Computed values

formula	symmetry	system	theory	result
Zr4TaAl	Amm2	-	PET-MAD-S 1.6 (machine-learned potential)	θ_D from elastic constants 236.7 K
Ca4B2O6BrCl	P3m1	-	DFT (PBEsol)	θ_D from elastic constants 420.2 K
LaYCdZn	P4mm	-	N12	θ_D from elastic constants 208.3 K
BaPdCuGa	R3m	-	HSE06 hybrid DFT	θ_D from elastic constants 198.8 K
Pb3CdTe4	Pmmm	-	SevenNet-l3i5 (machine-learned potential)	θ_D from elastic constants 164.5 K
Li6SbAs	P4/mmm	superlattice, 1/1 stacking	DFT (PBEsol)	θ_D from elastic constants 406.6 K
Na2SrSnCl6	R3	-	DFT (PBEsol)	θ_D from elastic constants 184.1 K
TlGeSbCl6	P312	-	DFT (PBEsol)	θ_D from elastic constants 125.9 K
YPt2Pd	P4/mmm	-	HSE06 hybrid DFT	θ_D from elastic constants 293.2 K
FrRbAg2Te2	P-3m1	-	DFT (PBEsol)	θ_D from elastic constants 158.7 K
Ga2AlNAs2	P3m1	-	DFT (PBEsol)	θ_D from elastic constants 342.2 K
SnSiO4	Cmmm	-	DFT (PBEsol)	θ_D from elastic constants 721.6 K
Ti3Ir2ZnGaAl2	Amm2	-	DFT (PBEsol)	θ_D from elastic constants 411.6 K
MgHgZn2Se4	P3m1	-	BEEF-vdW	θ_D from elastic constants 206.5 K
SnSi5C6	P3m1	-	DFT (PBEsol)	θ_D from elastic constants 907.6 K; orientationally averaged effective hole mass (harmonic average) 0.610 mₑ
CdGeSe2	P4/mmm	-	vdW-DF2	θ_D from elastic constants 250.1 K
LuIn2AuO6	P-1	-	HSE06 hybrid DFT	θ_D from elastic constants 353.6 K
MgHf2O5	Cmcm	-	DFT (PBEsol)	θ_D from elastic constants 421.7 K
PbSr3S4	P4/mmm	-	DFT-LDA	θ_D from elastic constants 300.5 K
W3Ti	P4/mmm	-	r2SCAN meta-GGA	θ_D from elastic constants 285.7 K
Sc2HfPd	P4/mmm	-	DFT (PBEsol)	θ_D from elastic constants 286.6 K
La2Ag2O5	C2/m	-	DFT (PBEsol)	θ_D from elastic constants 324.8 K
Ca2SnSe3	P-3m1	-	DFT (PBEsol)	θ_D from elastic constants 290.9 K
Sr2BiTaO6	R-3	-	DFT (PBEsol)	θ_D from elastic constants 313.8 K
Ba2SrV2O8	R-3m	-	DFT (PBEsol)	θ_D from elastic constants 345.4 K
ZnNi2Ga	P4/mmm	-	HSE06 hybrid DFT	θ_D from elastic constants 376.1 K
NaIn2BiI6	R3	-	HISS	θ_D from elastic constants 77.95 K
V5Pt	Cmmm	-	r2SCAN meta-GGA	θ_D from elastic constants 405.0 K
KLaSTe	R3m	-	DFT (PBEsol)	θ_D from elastic constants 218.2 K
InGa2BSb4	Pm	-	MACE-MPA-0 (machine-learned potential)	θ_D from elastic constants 208.5 K
Ti2NiAg	P4/mmm	-	DFT (PBEsol)	θ_D from elastic constants 347.9 K
MgCd2SeTe2	P3m1	-	DFT-LDA	θ_D from elastic constants 180.2 K